Calculated properties

At the HISS level, an O vacancy near the interface of HfO$_2$/SiO$_2$ on Si(110) (0.5 Å into the amorphous SiO2 from interface 1, the upper (110) face of Si against SiO2, total charge 0, reaction: Si-Si + H2O → Si-OH + H-Si) (remark: one path at one site in one model; not checked against measurements) shows an initial-state energy, E$_{IS}$, with the lone neutral site and H$_2$O in the gas phase as the energy zero of 0.00 eV and an energy of the final state with respect to the neutral site plus free H$_2$O of -0.74 eV.
According to LAK on r2SCAN geometries, a Ga atom (bonded to 4 O; 3.58 Å from the defect) at an O vacancy (charge +2; the missing O was bonded to 2 Ga and 1 Zn; nearest metals Ga at 2.1 Å, Ga at 2.4 Å, Ga at 2.8 Å, Ga at 3.0 Å and Zn at 3.2 Å) in amorphous 1:4:1 indium-gallium-zinc oxide (remark: such values missed their lab check; a learned potential made the glass) has a ⁷¹Ga C_Q of 17.2 MHz.
According to rev-vdW-DF2, an ordered monolayer of the phosphonic acid C4H11O3P (R-PO(OH)2 → RPO3H* + ½ H2, R = butyl) on (10$\bar{1}$0) face of bare ruthenium (3.49 × 10¹⁴ molecules/cm², 2 per cell) has a count of tail torsion angles in the gauche state of 0 per cell, a mean number of adsorbate–substrate bonds of 2 per molecule and an average length of the bonds between the molecule's oxygen and surface ruthenium of 2.08 Å.
At the HISS level, a B-for-Be substitution (B$_\text{Be}$) in wurtzite beryllium oxide (total magnetization (μB): 1 for q = -2, 0 for q = -3, metastable minimum for q = -3) (remark: it has rearranged away from the named sites; one charge is never the lowest (negative U); such values missed their lab check) shows an emission linewidth at 0 K for hole capture by the -3 charge state of 0.88 eV.
According to DD-r2SCAN, Ga on Al's site next to a vacancy of O in α-Al2O3 (space group R-3c) (in its lowest form at each charge) (remark: not checked against measurements) has a lowest principal elastic dipole moment at charge 0 (positive sign: defect expands the lattice) of -2.4 eV, a P$_2$ (q = 0), elastic dipole tensor eigenvalue with P$_1$ ≤ P$_2$ ≤ P$_3$ (positive for expansion) of 2.2 eV and a highest principal component of the elastic dipole tensor, P$_{max}$ (charge state 0, positive for expansion of the host) of 5.6 eV.
At the LAK on r2SCAN geometries level, an O atom (bonded to 3 Ga at 1.88 to 1.99 Å) in In-Ga-O in the amorphous phase (In:Ga at. ratio 1:2) (defect-free, melt-quenched sample 3) (remark: such values missed their lab check; a learned potential made the glass) shows an electric quadrupole coupling constant C_Q of the O-17 nucleus of 5.06 MHz.
According to DFT (r2SCAN), a self-supporting film (orientation (110), thickness 1.87 nm) of osmium monosilicide (space group Pm$\bar{3}$m, No. 221) (9-atomic-layer-thick film) (remark: this method missed its lab check on elements' work functions) has a workfunction ϕ of 5.08 eV.
At the PBEsol ΔSCF on r2SCAN+rVV10 geometries level, a Cl atom (in Cl3Zr; bonded to Zr, and to Ga of the surface; one of 2 alike) of reacted ZrCl4 (split into Cl3Zr (on Ga and O) and Cl (on Ga)) on clean β-Ga$_2$O$_3$(010) surface (areal coverage of 0.73 per square nanometer) (remark: its lab check passed, but had no case like this; the surface is metastable, as it has a lower form; other products may be lower) shows an E$_B$(Cl 2p3/2) (adsorbate-free surface E$_{vac}$ = 0, calibrated to one experimental line) of 204.67 eV.
At the RPBE on r2SCAN+rVV10 geometries level, a ferroelectric orthorhombic (Pca2_1) HfO$_2$ (001) film sandwiched between short-circuited VO$_2$-terminated SrVO$_3$(001) electrodes (8 cation layers thick, cubic perovskite SrVO$_3$ electrodes strained to the film, abrupt single-domain model, P relative to cubic fluorite) (remark: not checked against measurements; the electrode is strained by up to 7.2%; an electrode reconstructed; sensitive to spin) shows a normal component of the electric field within the film (negative if directed against the polarisation) of 4.8 MV/cm.
According to binary-encounter-Bethe (BEB) theory on G0W0 levels//ωB97X-D3(BJ), gaseous YCl3(OMe2) (name: trichloro(dimethyl ether)yttrium) (remark: not checked against measurements) has a total EI cross section (100 eV) of 21.4 Å², a total EI cross section (200 eV) of 16.8 Å², a total EI cross section (500 eV) of 9.74 Å² and a total EI cross section (1000 eV) of 5.87 Å².
According to DD-RSH-CAM, a Ru-for-Al substitution (Ru$_\text{Al}$) in Al$_3$InP$_4$ (space group P$\bar{4}$3m, No. 215) (chemically ordered alloy) (remark: a charge may not be stable) has a lowest charge state that is stable of -2 e.
According to transition-state theory on RPBE with r2SCAN+rVV10's prefactor, a single Cr adatom on bare TiC(100) (remark: the same calculation in r2SCAN+rVV10 missed its lab check on barriers) has a surface-diffusion hop rate per path, lowest-barrier direction, 25 °C of 1.5e+09 s⁻¹, a surface-diffusion hop rate per path, lowest-barrier direction, 100 °C of 5.1e+09 s⁻¹ and a surface-diffusion hop rate per path, lowest-barrier direction, 250 °C of 2e+10 s⁻¹.
At the DFT (r2SCAN) level, an excess Ti atom in non-crystalline Al$_2$O$_3$ (charge state q = 0, arithmetic mean over cells) (remark: a learned potential made the glass; charge or spin leaves the guest in some cells) shows a Bader charge on the titanium (Ti) atom before migration of 1.46 e, a M$_{tot}$ at the migration IS of 2 μ_B, a nearest-neighbour distance of Ti in the initial state of migration of 2.03 Å and an E$_{strain}$(IS) of the amorphous host, migration of 7.73 eV.
At the PBEsol + Landauer transport level, NiAl (CsCl structure) Σ3 (111)[1$\bar{1}$0] STGB containing Mo substituted for Al (boundary loaded with 1.76 solute atoms per nm²) (remark: the same calculation in r2SCAN missed its lab check on pure metals' clean boundaries; may not be converged) shows an excess specific resistance relative to the clean boundary of 0.629 fΩ m², a resistance-area product of 1.31 fΩ m², a R̄ of 58.6 % and a Landauer–Büttiker conductance per unit area of 0.4483 ×10¹⁵ S/m².
At the hybrid DFT (HSE06) level, an O vacancy plus H close to the interface between amorphous Al$_2$O$_3$ and β-phase Ga$_2$O$_3$($\bar{2}$01) (depth in a-Al$_2$O$_3$ = 3.1 Å, relative to interface 1) (remark: one site in one model; a lower structure may be missing; the passivant doesn't stay bonded at the defect; not checked against measurements) shows an energy released on binding a free H atom, with the defect in charge state +2 both before and after of 0.33 eV.
According to PBE0-D3(BJ)/SMD//B3LYP-D4, the oxidation of the Ge–H bond in the Ge cluster model GeH(GeH$_3$)$_2$-H by Br$_2$ in aqueous solution (concerted oxidation with 3 additional explicit waters, etchant concentration 1 mol L⁻¹) (remark: this method missed its lab check; rough, as its top isn't a saddle; ωB97M-V's barriers for Ge and SiGe are far above those from measured etch rates) has a maximum Gibbs energy rise from the reactants or any minimum to a later transition state at 25 °C of 31.6 kJ mol⁻¹ and a log10 k (Eyring, per bond, k in s⁻¹, 25 °C, 1 M etchant) of 7.3.